Simulation summary

crystal; space group; system; functional; result
PdAu3Ag; P3m1; -; rev-vdW-DF2; near-Fermi-level density of states (DOS, window half-width ≈ 0.2 eV) 0.327 states/eV per atom
PbCl2; Fm-3m; -1.5% uniaxial strain along [110]; GGA-PBE; "total energy per atom referenced to zero strain 0.524 meV/atom; σ (uniaxial, tension positive) -0.344 GPa"